## InPd2Mg3 (space group P4/mmm)
MACE-MPA-0 (machine-learned potential) results
remark: without LO-TO splitting
highest Γ-point phonon frequency: 266 cm-1

## Pd7Ti3 (space group C2/m)
PBEsol results
V/N: 14.6 Å^3/atom

## BiSeBr (bismuth selenobromide) (space group P63mc)
HSE06+D3 results
lattice parameter along the a axis: 4.136 angstrom
c: 13.14 angstrom
mass density: 6.275 g/cm^3
mean NN distance: 2.906 angstrom
mean layer spacing: 6.570 angstrom
experiment: BiSeBr (Pnma): density 6.94 g/cm³ (298 K, X-ray)

## (100)-oriented TaZrSi surface (space group P4/nmm), t_film = 7.6 Å
optB88-vdW results
density of states N(E) averaged over approximately EF ± 0.2 eV: 0.991 states/eV per atom

## NiAlNO (space group P4/nmm), (100) surface, 5.3 Å film
PBEsol results
workfunction: 4.27 eV

## Zr5Sb3 (space group P63/mcm), neutral Sb-on-Zr antisite (5-fold site), 48-atom cell
HSEsol results
density of states N(E) averaged over approximately EF ± 0.4 eV: 0.548 states/eV per atom

## tetragonal yttrium dicarbide, Ba(Y) center, substituted fraction x = 1/8
LDA results
remark: doubtful: it includes the strain energy of another functional's geometry
substitution energy: 2.60 eV

## BeZnSe2 (space group Cm), neutral Cu interstitial, 32-atom cell
HSE12 results
calculated widest gap in the density of states around EF: 2.488 eV
calculated HOMO-LUMO energy gap ΔEHL: 0.477 eV
net spin magnetic moment per cell: 1 μB
largest atomic spin magnetic moment: 0.139 μB

## (11-20)-oriented Ta2CN surface (space group P-6m2), t_film = 4.5 Å
r2SCAN results
surface formation energy: 3.10 J/m²

## (100)-oriented Ge2STe surface (space group P21/m), t_film = 17.3 Å
HSEsol+SOC results
remark: doubtful: the cells may differ in a second way, such as a distortion that only some of them made, so their differences needn't come from the stated change
calculated minimum vertical band gap: 1.246 eV

## WP2 (space group Cmc21), Bi substituting for W, 1 in 12
SevenNet-l3i5 (machine-learned potential) results
substitution energy: 3.96 eV

## (10-10)-oriented Sn3Au2 surface (space group R-3c), t_film = 8.4 Å
PET-OMat-S (machine-learned potential) results
surface formation energy: 0.37 J/m²